We ran rev-vdW-DF2 on Al2InGaSe2S2 (Cm, #8) (Cm order with 0% unlike pairs) (remark: doubtful: it relaxed to a cell whose proportions differ from the given one's by over 8%) and found that its volume is 23.9 Å³/atom. We ran rVV10 on AtIBr2 (Cmc2_1, #36) and found that its volume is 39.3 Å³/atom. When CaRuPb2O6 (R-3, #148) (R-3 order with 50% unlike pairs) is calculated with r²SCAN, the volume is 13.9 Å³/atom. We ran r2SCAN+rVV10 on C12H16CdN2S8 (C2/m, #12) (-0.8% biaxial strain in the (010) plane) and found that its volume is 13.4 Å³/atom. When TaW2SiMo2 (I4/mmm, #139) is calculated with HSE06, the volume is 15.4 Å³/atom. When Zr2Ta3Cr (R-3m, #166) is calculated with rMS-RPBEl, the volume is 18.7 Å³/atom. We ran r²SCAN on Sc9Al3N2 (P-3m1) and found that its volume is 18.6 Å³/atom. When Zr3Sb4 (I4/mmm) is calculated with PET-OMAD-S (machine-learned potential), the volume is 22.6 Å³/atom.